First-principles data

## trigonal Pd2ZrBaSb2 (space group P-3m1), ε_biax = +1.5% in the (0001) plane
MACE-MPA-0 (machine-learned potential) results
volume: 25.6 Å3/atom

## monoclinic NbZnAgO4 (space group C2), I-4 ordering
r2SCAN results
volume: 16.5 Å3/atom